DFT results

transition-state theory on r²SCAN+rVV10 gives the reaction MoCl5 → MoCl4* + Cl* at a full inhibitor layer of 1-octanethiol (bound by OctSH → C8H17S* + ½ H2; 5.9 per nm²), less one molecule per cell, on bare molybdenum(110) (A = 1.54 nm², P = 10 Pa) (remark: not checked against measurements; each molecule is taken to wait as the bound ion; from a constrained structure, not a true saddle; the adsorbed precursor is ionized, so this holds only at about one per cell; the inhibitors move aside, over an unknown barrier; the reference layer relaxed to a lower form; the top may be a constrained point on the way into the layer; with estimated vibrations) a log10 of the prefactor of the reaction from the adsorbed state in s⁻¹ (400 °C) of 12.2 and a log10 of the rate constant of the reaction from the adsorbed state in s⁻¹ (400 °C) of 4.0. ωB97X-D3(BJ) gives gaseous AsCl2(NHtBu) (name: (tert-butylamino)dichloroarsine) a Hirshfeld charge on the As atom of 0.35 e, a least positive Hirshfeld charge on one Cl atom of -0.20 e, a most positive Hirshfeld charge on one Cl atom of -0.14 e and a Hirshfeld charge on the tert-butylamido ligand of -0.01 e. HSE06-D3(BJ)//r²SCAN+rVV10 predicts that H2 adsorbed on amorphous Ta2O5 with 4.7 OH per nm², carrying the product of O-H* + Ru(EtCp)2 → O-Ru(EtCp)* + EtCpH (1.27 nm² cell) (remark: not checked against measurements; one patch of a glass that a learned potential made; the adsorbed molecule has a nearly broken bond; the slab has a lower form) has a molecular adsorption energy (negative if bound) of -0.52 eV. HSE06 on r²SCAN geometries gives a Ga atom (bonded to 4 O; 3.69 Å from the defect) at an O vacancy (charge +2; the missing O was bonded to 1 Ga and 2 Zn; nearest metals Ga at 2.5 Å, Zn at 2.8 Å, Zn at 2.9 Å, In at 3.0 Å and Ga at 3.7 Å) in amorphous InGaZnO4 of low density (4.75 g/cm³) (remark: such values missed their lab check; a learned potential made the glass) a quadrupole coupling C_Q of ⁷¹Ga of -20.3 MHz. r²SCAN+rVV10 gives H2Se/α-Al2O3(0001) (clean surface) (intact molecule, surface coverage 0.73 nm^-2) (remark: at best metastable, as a reacted form is lower in r2SCAN+rVV10) a deformation energy of the surface of 0.29 eV, a deformation energy of the adsorbate of 0.02 eV, an interaction energy of the deformed adsorbate and surface of -1.27 eV, a nonlocal dispersion term of the adsorption energy of -0.17 eV, a zero-point energy change on adsorption of 0.07 eV and a highest harmonic wavenumber of the adsorbate of 2408 cm-1. r2SCAN predicts that the diamond-structure Ge asymmetric tilt GB (Σ = 3, GB planes (11-1) and (-1-15), tilt axis [1-10]) (remark: not checked against measurements; may not be converged; may depend on the cell's size) has a work of separation of 1.88 J/m². RPBE on rescaled r²SCAN geometries predicts that (0001) cleavage through a layer of substitutional P on Ru sites in Ru (P6_3/mmc, No. 194) (Γ_P = 3.95 nm⁻² (1 per 4 primitive 2D cells), cell charge q = 0, cleaved between atomic planes spaced by 2.13 Å) (remark: not checked against measurements) has a change in the rigid work of separation per P atom (from the pure crystal's) of -1.68 eV, a peak traction (in rigid separation, estimated at r2SCAN's peak opening) of 29.0 GPa and a relative change in the peak traction (from the pure crystal's, estimated at r2SCAN's peak opening) of -17.1 %. r²SCAN+rVV10 predicts that an N dangling bond (backed by three Al) near the interface of Al2O3 on Al0.25Ga0.75N(0001) (1.1 Å into the Al0.25Ga0.75N from interface 2, the N face, (000-1), of Al0.25Ga0.75N against Al2O3, total charge 0, reaction: N• + H2 → N-H + H) (remark: one path at one site in one model; the H2 is bound to the site; the released atom ends up bonded, not free; a doubtful saddle; no saddle lies above both ends; not checked against measurements) has an energy of the transition state relative to the neutral dangling bond alone and H2 in the gas of 0.39 eV. HSE06 on r²SCAN geometries predicts that hexagonal ZnO (P63mc) with Ge substituting for 2.78% of the Zn atoms (1.2×10²¹ cm⁻³) (periodic dopants in charge state q = 0, undoped lattice parameters from r2SCAN, w/o SOC) (remark: not checked against measurements) has a number of free electrons per dopant of 2 and a calculated band gap of the undoped host of 2.514 eV. r2SCAN predicts that the I2-type BSF on (0001) in CdS (P6_3mc, No. 186) (3% compressive strain normal to the plane, including the work done against the constant normal stress) has an expansion normal to the fault of 0.013 Å and a step in an electron's potential energy across the fault (going towards the cation face) of -0.110 eV. CCSD(T)//ωB97X-D3(BJ) predicts that WOF4 + H2O → W(OH)2F4 (addition, gas phase) (remark: not checked against measurements) has a reaction enthalpy at 298 K of 1.3 kJ/mol. r²SCAN+rVV10 gives wurtzite Al0.83Sc0.17N doped with 33.3% Ga on the cation sites (fully relaxed Al24Ga16Sc8N48 supercell, one special quasi-random structure) (remark: this method missed its lab check) an electromechanical coupling kt² of 7.6 %. DD-PBE0 predicts that a substitutional nitrogen impurity (N_O) in amorphous In-Ga-Zn-O of composition In:Ga:Zn = 2:2:1 (on a threefold-coordinated O site with Ga (1.82, 1.86 Å) and Zn (1.95 Å) neighbors in the pristine host) (remark: a learned potential made the glass; not checked against measurements, and a related check on crystals missed; a single hole may be bound too weakly; one site in one model) has an effective correlation energy U of 0.91 eV. HSE06 gives a C dangling bond (backed by three C, a C on a Si site of the top layer) with P in place of the C near the interface of SiO2 on the polar faces of 4H-SiC (model 4) (1.1 Å from the SiO2/4H-SiC(0001) Si-face interface (interface 1), on the 4H-SiC side) (remark: one site in one model; one charge is only metastable; this method missed its lab check) a transition level above valence band of 4H-SiC (+2/+1) of -0.15 eV. a collision-limit estimate on CCSD(T)//PBE0-D3(BJ) predicts that the gas-phase reaction SnMe3(NCO) → SnMe3 + NCO (remark: not checked against measurements) has a log10 of an upper bound on the high-pressure rate constant in s⁻¹ (200 °C) of -27.4, a log10 of an upper bound on the high-pressure rate constant in s⁻¹ (300 °C) of -19.5 and a log10 of an upper bound on the high-pressure rate constant in s⁻¹ (400 °C) of -14.0. rev-vdW-DF2 predicts that NH3 adsorbed on bare θ-TaN(0001), ending in Ta (coverage 1.12 per nm², intact) (remark: the surface is metastable, as it has a lower form) has a shortest bond from adsorbate N to surface Ta of 2.29 Å. PBEsol + Boltzmann transport with a constant mean free path gives Y3SnC (Pm-3m, No. 221) (cell and coordinates from the r²SCAN meta-GGA) (remark: the same calculation in r2SCAN missed its lab check) an ordinary weak-field Hall coefficient at 295 K (negative if electron-like) of -6.25 ×10⁻¹⁰ m³/C. ωB97M-V/SMD//B3LYP-D4 predicts that the first intermediate in the aqueous cleavage of the Si-N bond of Si(CH3)(NH2)2-NHSiH3 (a cluster model of SiCN) by HF with H3O⁺ (3 further explicit waters, etchant at 1 mol/L, its parts already together, associative path; at this point: adduct) has a Si-N Wiberg bond order (bond to the leaving group) of 0.84, an intrinsic atomic orbital charge on the central Si of 1.72 e, an intrinsic atomic orbital charge on the leaving N of -1.16 e and a Si-F Wiberg bond order (new bond) of 0.45. r²SCAN + T-matrix and Boltzmann transport predicts that Li_i in 4H-SiC (4H, q = +1, without phonon-carrier scattering, n_def = 1×10²⁰ cm⁻³) (remark: this method missed its lab check on dopants that give free carriers; the defect's scattering is probably a little low) has a mean phonon-defect scattering rate from the force-constant change alone (2 THz) of 0.034 ns⁻¹, a mean phonon-defect scattering rate from the force-constant change alone (3 THz) of 0.16 ns⁻¹, a mean phonon-defect scattering rate from the force-constant change alone (4 THz) of 0.51 ns⁻¹, a mean phonon-defect scattering rate from the force-constant change alone (6 THz) of 2.8 ns⁻¹, a mean phonon-defect scattering rate from the force-constant change alone (8 THz) of 15 ns⁻¹ and a mean phonon-defect scattering rate from the force-constant change alone (12 THz) of 60 ns⁻¹. ωB97M-V//r²SCAN+rVV10 gives the reaction Zn(HCOO)* + F* + HCOOH(g) → Zn(HCOO)2* + HF(g) at a top Zn atom (originally bonded to 5 F) on (110) facet of ZnF2 (simulation cell with a 1.65 nm² cross-section parallel to the surface) (remark: not checked against measurements; a state may be metastable) a reaction energy of the ligand's uptake of -0.16 eV. one-shot HSE06 on r²SCAN+rVV10 orbitals and geometries predicts that a substrate-free GeO2 film (tetragonal rutile, P42/mnm) with (110) orientation and 3 layers of cations (clean slab) (remark: not checked against measurements; the k-mesh can miss a band edge) has an ionisation energy (mean of both faces) of 8.89 eV, an electron affinity (mean of both faces) of 5.72 eV and a calculated band gap (counting any surface states) of 3.16 eV. r²SCAN+rVV10 predicts that wurtzite AlN with Lu on 8.33% of the cation sites ((0001) film at -2% biaxial strain, one quasi-random Al44Lu4N48 cell) (remark: not checked against measurements) has a static permittivity perpendicular to c (at fixed strain) of 7.93 and a static permittivity along c (at fixed strain) of 9.43. r²SCAN+rVV10 predicts that the etch step (*O)3Si(CF3) + H2O(g) → (*O)3Si(OH) + CHF3(g) (H2O replacing CF3) on (101)-oriented α-cristobalite SiO2 with 4.9 single surface silanol groups per square nanometer (computational cell spanning 1.63 nm² in the surface plane) (remark: charges from the smooth valence density) has a Bader charge of the reacting Si atom at the transition state of 3.22 e, a Bader charge of the reacting C atom at the transition state of 1.29 e, a Bader charge of the reacting O atom at the transition state of -1.48 e and a Bader charge of the reacting H atom at the transition state of 0.67 e. RPBE//r²SCAN+rVV10 gives the reaction GeH3* → GeH2* + H* (decomposition of an adsorbed fragment; the group's H moves to a surface Si atom that is three or more bonds from its site, and its Ge atom bonds to a surface Si atom that is bonded to its site) at the two atoms of one dimer (Si-GeH3 and Si-H) on otherwise clean silicon(001)-2×1, strained by −1.5% in-plane (cell cross-section 2.29 nm² parallel to the surface) (remark: not checked against measurements; a bare dimer is flat rather than buckled in some state; other bonds change too; the path was followed in a higher electronic state) a reaction energy of 0.35 eV. ωB97M-V//ωB97X-D3(BJ) predicts that the abstraction HfI4(g) + SiH3(g) → HfI3(g) + SiH3I(g) has a Eckart tunneling factor at the highest transition state (100 °C) of 1, a Eckart tunneling factor at the highest transition state (200 °C) of 1, a Eckart tunneling factor at the highest transition state (300 °C) of 1 and a Eckart tunneling factor at the highest transition state (400 °C) of 1. rev-vdW-DF2 gives Al(N(CH3)2)(dmap) adsorbed on Al-terminated θ-CuAl2(001) (dmap: 1-dimethylamino-2-propoxide) (remark: this method missed its lab check) a formation energy (against Al(s), CH4(g), H2O(g), NH3(g) and H2(g)) of 2.94 eV. transition-state theory on r²SCAN+rVV10 predicts that tetrakis(dimethylamido)hafnium adsorbed on bare C54-TiSi2(001) (1.57 nm² cell) (remark: not checked against measurements; the slab has a lower form) has a Arrhenius activation energy of molecular desorption (250 °C) of 3.37 eV, a log10 of the prefactor of molecular desorption in s⁻¹ (250 °C) of 23.7, a log10 of the rate constant of molecular desorption in s⁻¹ (150 °C) of -16.4, a log10 of the rate constant of molecular desorption in s⁻¹ (250 °C) of -8.7, a log10 of the rate constant of molecular desorption in s⁻¹ (350 °C) of -3.6 and a log10 of the rate constant of molecular desorption in s⁻¹ (450 °C) of 0.2. PBEsol ΔSCF on HSE06 geometries predicts that a Hf atom (bonded to 8 O at 2.02 to 2.52 Å; 2.3 Å from the defect's centre; 1.1 Å into the monoclinic HfO2 from the interface) at an O vacancy (charge +2; 1.8 Å into the monoclinic HfO2 from the interface) in a stack of m-HfO2(001) on a-SiO2 (remark: atoms' shifts narrowly missed their lab check; one small model of the interface; atoms move off their sites; the frozen core made Hf's shifts 21% too large in test molecules) has a core-level Hf 4f binding-energy shift (relative to the same atom without the defect) of 1.20 eV, an initial-state part of the Hf 4f shift (relative to the same atom without the defect) of 1.25 eV and a final-state (screening) part of the Hf 4f shift (relative to the same atom without the defect) of -0.05 eV. scalar-relativistic r²SCAN gives the isolated neutral Cr–Rb diatomic system (lowest-lying electronic state obtained) an energy of the next electron configuration found above the lowest (0.9 Å apart) of 0.70 eV, an energy of the next electron configuration found above the lowest (1 Å apart) of 0.31 eV, an energy of the next electron configuration found above the lowest (1.1 Å apart) of 0.62 eV, an energy of the next electron configuration found above the lowest (1.2 Å apart) of 0.31 eV, an energy of the next electron configuration found above the lowest (1.4 Å apart) of 0.18 eV and an energy of the next electron configuration found above the lowest (1.5 Å apart) of 0.05 eV. r2SCAN gives H diffusion along the coincidence interface of Ru(0001) with Ti-terminated TiN(111) (domain-matched at 16:13 surface unit cells, 13.9° twist, TiN carrying strains of 0.3% and 0.3%) (remark: this method missed its lab check; an idealized interface) a segregation energy from its most stable site in bulk Ru (negative if bound) of -0.52 eV. PBE0-D3(BJ) predicts that the gas-phase reaction ZnMe2 → ZnMe + Me (remark: the same calculation in ωB97M-V missed its lab check) has a bond dissociation enthalpy at 298 K of 298.2 kJ/mol and a reaction entropy at 298 K and 1 bar of 145 J/(mol K). r²SCAN + spin-orbit coupling + Boltzmann transport with a constant mean free path predicts that LiRhIn2 (Fm-3m, No. 225) (cell and coordinates from the r²SCAN meta-GGA) (remark: the same calculation in r2SCAN missed its lab check) has an apparent carrier density from the size of the mean Hall coefficient at 295 K of 7.87 ×10²² cm⁻³ and a Hall mobility at 295 K per nm of mean free path of 0.828 cm²/(V s).